We ran HISS on ordered Cs0.5Rb0.5PbBr3 (space group #31) (remark: doubtful: it includes the strain energy of another functional's geometry) and found that its formation energy referenced to the Pnma phases of CsPbBr3 and RbPbBr3 is 0.167 meV atom⁻¹.